Simulation summary

TiHfSr2O6 in I4/m by PBE -> formation energy per atom -3.23 eV atom⁻¹
CdGeCl6 in R3, two-dimensional (2D) nanosheet, 1 monolayer by PBE+D3(BJ) -> formation energy per atom -0.94 eV atom⁻¹
Lu3YO6 in R3 by MACE-MPA-0+D3(BJ) (machine-learned potential) -> formation energy per atom -3.88 eV atom⁻¹
AlGaB4As6 in Cm by rev-vdW-DF2 (remark: doubtful: it includes the strain energy of another functional's geometry) -> formation energy per atom 0.02 eV atom⁻¹
W2NbHfC3 in R3m by PET-OMat-S (machine-learned potential) -> formation energy per atom -0.36 eV atom⁻¹
MgHgI4 in P21/m by PBE+D3(BJ) -> formation energy per atom -0.95 eV atom⁻¹
Li9Bi2Sb in Immm by SevenNet-l3i5+D3(BJ) (machine-learned potential) -> formation energy per atom -0.62 eV atom⁻¹
In2Cu3ScO6 in C2/m by MACE-MPA-0 (machine-learned potential) -> formation energy per atom -1.67 eV atom⁻¹